## the gas-phase reaction Ru(EtCp)(dmpd) + C6H5OH → Ru(OC6H5)(EtCp) + Hdmpd, second reactant: a molecular model of a phenolic hydroxyl; surface modeled: an oxidised carbon mask, or a resist; Hdmpd: 2,4-dimethyl-1,3-pentadiene, dmpd: 2,4-dimethylpentadienyl
ωB97X-D3(BJ) results
remark: the new group bends back onto the metal, which a surface may not allow
change in entropy from reactants to products at 298 K and 1 bar: 39.6 J/(mol K)
zero-point energy correction to the reaction enthalpy: -8.0 kJ/mol

## V_O defect in the interface region of a-HfO₂ on a-InGaZn₄O₇, d = 6.7 Å from interface 1 into a-InGaZn₄O₇, first shell 2 Ga / 1 Zn
TASK results
remark: one site in one model; a metastable level in HSE06; the glass itself may hold the carrier; the same calculation in HSE06 missed its lab check
(+1/0) charge transition level above the VBM of amorphous InGaZn₄O₇: 0.77 eV

## amorphous In-Ga-Zn oxide (In:Ga:Zn = 2:1:1), O atom (bonded to 2 In, 1 Ga and 1 Zn at 1.90 to 2.25 Å), defect-free, quenched sample 6
r²SCAN with semicore states results
remark: such values missed their lab check; a learned potential made the glass
¹⁷O quadrupolar coupling constant C_Q: -2.68 MHz

## Zr-O bond-breaking reaction in aqueous etching of Zr silicate by the F⁻ ion (cluster model Zr(OH)₃-OSi(OH)₃), 3 additional explicit waters, etchant concentration 1 mol/L, via initial coordination of the entering group to the metal
ωB97M-V/C-PCM//B3LYP-D4 results
remark: this method missed its lab check; the metal has fewer neighbors than in many solids, so may react far more easily than its film; the metal may hold too few waters; ωB97M-V's barriers on metals are below measured ones; forms with a further bridge, which can be much lower, were left out
Gibbs energy of activation at 25 °C taken as the largest increase from the reactants or any preceding minimum: 60.6 kJ/mol
per-bond log10 TST rate (rate in s⁻¹) for 1 M etchant at T = 25 °C: 2.2

## amorphous In-Ga-Zn oxide (In:Ga:Zn = 3:1:1), O atom (bonded to 2 In and 1 Ga; 2.52 Å from the defect) at an O vacancy holding one H (charge -1; as H on metal; the missing O was bonded to 2 In and 1 Zn; nearest metals Ga at 1.1 Å, Zn at 1.8 Å, Zn at 2.0 Å, In at 3.3 Å and Zn at 3.4 Å)
LAK on r²SCAN geometries results
remark: such values missed their lab check; a learned potential made the glass; it may ionize in a larger cell; metals trap two of the electrons, and in HSE06 such forms are almost never as stable as charge +1
¹⁷O quadrupolar coupling constant C_Q: 4.94 MHz

## hydroxylated wurtzite ZnO(101̄0) with 3.0 terminal OH, 3.0 bridging OH and 3.0 H₂O per nm², with HfCl₄ adsorbed, coverage 0.75 × 10¹⁴ cm⁻², molecular state
r²SCAN+rVV10 results
remark: a bond of the surface opens
length of the shortest adsorbate-to-surface Cl-Zn bond: 2.35 Å
length of the shortest adsorbate-to-surface Hf-O bond: 2.08 Å
shortest H···Cl hydrogen-bond distance (surface O-H donor): 2.27 Å
largest Δd(Hf-Cl) on adsorption: 0.388 Å

## amorphous HfO2 with 6.7 OH per nm², (cyclopentadienyl)trimethoxohafnium adsorbed on a full inhibitor layer of bis(dimethylamino)dimethylsilane (bound by SiMe2(NMe2)2 + H* → SiC4H12N* + C2H7N; 1.7 per nm²), 1.19 nm² cell
transition-state theory on r²SCAN+rVV10 results
remark: not checked against measurements; one patch of a glass that a learned potential made; with estimated vibrations
Arrhenius parameter Ea of molecular desorption at 250 °C: 0.74 eV
log₁₀ of the Arrhenius prefactor for desorption of the intact molecule, in s⁻¹, at 250 °C: 18.3
decadic logarithm of the molecular desorption rate constant in s⁻¹ at 150 °C: 9.5
decadic logarithm of the molecular desorption rate constant in s⁻¹ at 250 °C: 11.2
decadic logarithm of the molecular desorption rate constant in s⁻¹ at 350 °C: 12.3

## gas-phase reaction Fe(iPr-amd)2 → Fe(iPr-amd) + iPr-amd, iPr-amd: N,N'-diisopropylacetamidinato
ωB97M(2)//PBE0-D3(BJ) results
remark: not checked against measurements; a ground state's spin is unsure
bond dissociation enthalpy (BDE) at 298 K: 423.5 kJ/mol

## H₃SiO₄⁻ binding to [Sc(H₂O)₇]³⁺ in water to give [Sc(H₃SiO₄)(H₂O)₅]²⁺ with release of 2 H₂O, ligand, in any protonation state: silicate
ωB97M-V/SMD//B3LYP-D4 with 12 explicit outer waters plus a DLPNO-CCSD(T) correction found without them results
remark: the same calculation in ωB97M-V/SMD missed its lab check; the method's mean absolute error on like measurements is 2.3 log units
common logarithm of the equilibrium binding constant at 25 °C: 8.5

## interstitial O in amorphous In-Ga-Zn-O with an In:Ga:Zn atomic ratio of 1:3:6, site geometry at q = 0: peroxide, O(1)–Zn 1.96, 1.98 Å, O(2)–Zn 2.01, 2.07 Å, EF = EC, ½O₂ reference
r2SCAN results
remark: a learned potential made the glass; not checked against measurements, and a related check on crystals missed; a single hole may be bound too weakly; one site in one model
defect formation energy E^f[X^q] for q = -1: -0.30 eV

## an O vacancy near the interface of amorphous Al2O3 on amorphous InGaZn4O7, 0.7 Å into the amorphous Al2O3 from interface 1, at a site bonded to 2 Al + 1 Zn
HSE06 results
remark: one site in one model; one charge is only metastable; includes a wider rearrangement of the stack; this method missed its lab check
(+1/0) charge transition level above the VBM of amorphous InGaZn₄O₇: 2.48 eV
CTL (+1/0) depth below the a-InGaZn₄O₇ CBM: -0.01 eV
(+1/0) charge transition level above the VBM of amorphous Al₂O₃: 2.37 eV
CTL (+1/0) depth below the a-Al₂O₃ CBM: 3.07 eV

## methylated amorphous SiO2 (a model of SiOCH), with 2.8 Si-CH3 and 1.4 OH per nm², carrying the product of O-H* + MoO2Br2 → O-MoO2Br* + HBr, reaction MoO2Br* + H2 → MoHO2* + HBr, 1.45 nm² cell
ωB97M-V//r²SCAN+rVV10 with a CCSD(T) cluster correction results
remark: not checked against measurements; one patch of a glass that a learned potential made; the slab may have a lower form
apparent activation energy relative to the separated reactants: 1.53 eV
energy of the adsorbed products relative to the separated reactants: 1.06 eV

## atomic H adsorbed on Si0.5Ge0.5(100), with OH on each dimer's Si and H on its Ge, on alternate sides of the row, surface concentration 0.82E14 cm-2
r²SCAN+rVV10 results
remark: one random arrangement of the alloy; a bond of the surface opens
length of the shortest adsorbate-to-surface H-Si bond: 1.50 Å

## pair of neutral Sc and Hf atoms in vacuum, interaction energy as a fraction of the bare internuclear repulsion, lowest state identified
scalar-relativistic r²SCAN results
remark: not checked against measurements
screening function at r = 0.7 Å: 0.0196
screening function at r = 0.8 Å: 0.0132
screening function at r = 0.9 Å: 0.00896

## α-alumina, Fe atom occupying an Al lattice site, total spin moment of 4 μB in the +1 charge state and 5 μB in the 0 charge state, with a metastable structure in the +1 charge state
r2SCAN results
remark: such values missed their lab check
PL band width W(0 K) for electron capture by the +1 state: 0.75 eV

## 2×1-reconstructed clean Si(001), reaction SiH4(g) → SiH3* + H* (dissociative adsorption; SiH3 goes to the P atom and H to the Si atom) at the two atoms of one dimer (bare Si and bare P), 2.36 nm² surface cell
transition-state theory on r²SCAN+rVV10 results
remark: this method missed its lab check on barriers
log10 of the number of barrier crossings per second per free site from the gas at 1 Torr, 400 °C: 1.4
log10 of the number of barrier crossings per second per free site from the gas at 1 Torr, 600 °C: 1.8
log10 of the number of barrier crossings per second per free site from the gas at 1 Torr, 800 °C: 2.1
log10 of the number of barrier crossings per second per free site from the gas at 1 Torr, 1000 °C: 2.3

## gas-phase reaction Al(N(CH3)2)2(EtCp) → AlH(N(CH3)2)(EtCp) + CH3NCH2
CCSD(T)//PBE0-D3(BJ) results
remark: the same calculation in ωB97M-V missed its lab check on main-group barriers
one-step enthalpy of activation, 298 K: 179.8 kJ/mol

## second transition state in the aqueous cleavage of the Ge-O bond of Ge(OH)3-OGeH3 (a cluster model of GeO2) by H2O2 (keeping its O-O bond), 3 further explicit waters, etchant at 1 mol/L, associative path; at this point: H transfer
B3LYP-D4/C-PCM results
Ge(central)–O(leaving) bond length: 1.796 Å
imaginary frequency (absolute value): 457 cm^-1

## Ge-doped Pbcn Hf₀.₅Zr₀.₅O₂ (3.12 cat.% Ge), fully relaxed, single Zr₁₆Hf₁₅GeO₆₄ SQS
r²SCAN+rVV10 results
remark: not checked against measurements
total energy difference with respect to the polar Pca2_1 polymorph: 70.1 meV per formula unit

## gas-phase reaction P(NEt2)3 → PH(NEt2)2 + EtN=CHMe
ωB97M(2)//PBE0-D3(BJ) results
remark: not checked against measurements
enthalpy change of the reaction at 298 K: 91.1 kJ/mol

## Ni3Si (Pm-3m), interstitial C
RPBE + defect scattering theory results
remark: not checked against measurements; may not be converged with the cell's size
residual resistivity increase per at.% of defects, dilute limit: 42.0 μΩ cm per at.%

## dissociation of adsorbed NO into adsorbed N and O on the Ni-terminated δ-Ni₂Si(100) surface (lattice parameters b < a < c)
r²SCAN+rVV10//rev-vdW-DF2 results
remark: not checked against measurements
energy change of the surface reaction, each species adsorbed on its own: -1.70 eV

## gas-phase ligand exchange Ir(MeCp)(chd) + AlCl3 → Ir(chd)Cl + Al(MeCp)Cl2, chd: 1,3-cyclohexadiene
ωB97X-D3(BJ) results
S(TS) − ΣS(isolated starting reactants) at 298 K and 1 bar for step 1 of 2 on the singlet path: -187.8 J/(mol K)
change in zero-point energy from the free reactants to the transition state of step 1 of 2 on the singlet surface: 1.1 kJ/mol

## polar orthorhombic (Pca21) Hf₀.₅Zr₀.₅O₂ with Sc on 6.25% of the cation sites and compensating vacancies on 1.56% of the O sites, zero pressure, single Hf₁₅Zr₁₅Sc₂O₆₃ SQS realization, uniform (no nucleation or domain walls) switching through the tetragonal phase
PBEsol results
remark: not checked against measurements
ferroelectric switching barrier: 44.9 meV per formula unit
energy of the polarization-reversed state with respect to the starting state, for a fixed dopant arrangement: 5.7 meV per formula unit
half the switched polarization along c: 50.7 μC/cm2

## diamond cubic Si (Fd-3m), Sn on Si's site next to interstitial F, charge 0, spin 1/2, about Cs symmetry, nucleus: Si with 3 Si at 2.33 Å and 1 Sn at 2.51 Å, 2.51 Å from the atom with the most spin
HSE06 results
remark: this charge is never the stable one; probably depends on the cell's size
Voronoi atomic spin population ρ: 0.044 electrons
site-projected net spin of s character (PAW sphere): 0.005 electrons
p-orbital spin population in the atom's PAW sphere: 0.011 electrons
d contribution to the site's PAW-sphere spin magnetisation: 0.002 electrons

## gaseous In(OiPr)2, name: diisopropoxoindium
ωB97M-V//ωB97X-D3(BJ) results
remark: not checked against measurements; the ion is at best metastable
adiabatic ionisation energy: 6.88 eV

## the reaction O2* → 2 O* on Ru(0001) precovered with 1.3 (Cp) per nm², 1.59 nm² cell
r²SCAN+rVV10//rev-vdW-DF2 results
remark: the same calculation in rev-vdW-DF2 missed its lab check on clean surfaces' barriers; an adsorbed state may be short-lived; it may split as it lands
activation energy from the adsorbed reactant: 0.03 eV

## vacant O site with 2 hydrogen atoms introduced, located close to where amorphous Al₂O₃ meets the (001) face of bixbyite In₂O₃, site in bixbyite In₂O₃, depth 0.0 Å, origin at interface 1
r2SCAN results
remark: one site in one model; the passivant doesn't stay bonded at the defect; a nearby site is lower; a lower state of another sort isn't counted; its depth differs with its charge; not checked against measurements
binding energy (positive if bound) relative to 2 separate atoms of interstitial H 7.3 Å into the bixbyite In2O3 (Fermi level at the VBM of bixbyite In2O3): -1.42 eV

## surface-fluorinated rutile-type SnO₂(110) with an areal F density of 9.3 nm⁻², reaction Sn* + 4 F* + SiH4(g) → Sn vacancy + SnHF3(g) + SiH3F(g) at a top Sn atom (originally bonded to 5 O and 1 F), 1.29 nm² surface cell
r²SCAN+rVV10 results
remark: this method missed its lab check on which materials etch; sensitive to the slab's thickness
overall reaction energy per removed atom: 4.93 eV

## the reaction SiI3CH3* → CH3* + SiI3* on Cu(111)
harmonic transition-state theory on r²SCAN+rVV10//rev-vdW-DF2 results
remark: the same calculation in rev-vdW-DF2 missed its lab check on barriers; the path may rise further; only an estimate, as no saddle converged; further bonds break past the saddle
log10(kf/s⁻¹) at 200 °C: 11.4
log10(kf/s⁻¹) at 300 °C: 11.6
log10(kf/s⁻¹) at 400 °C: 11.6
base-10 logarithm of the per-site reverse rate constant in s⁻¹ at 300 °C and unit coverages: 8.2
log10 of the reaction probability per incident gas molecule at 300 °C: 0.0

## the reactant complex of the gas-phase reaction Al(CH3CH(CH3)O)(CH3)2 + SiH(NH2)3 → AlH(CH3)2 + Si(NH2)3(OCH(CH3)2), singlet; second reactant: a molecular model of a hydride on nitride; surface modeled: silicon nitride
ωB97M-V//ωB97X-D3(BJ) results
remark: not checked against measurements
ΔH_298 with respect to the isolated reactants: -110.0 kJ/mol

## an adlayer of N(CH3)2 on Si-terminated C54-TiSi2(111), 1.36 nm² cell
rev-vdW-DF2 results
remark: the surface itself rearranges
work function at an adsorbate density of 5.9 nm⁻²: 3.27 eV
layer-averaged Bader charge of the adsorbates at a surface density of 5.9 nm⁻²: -0.76 e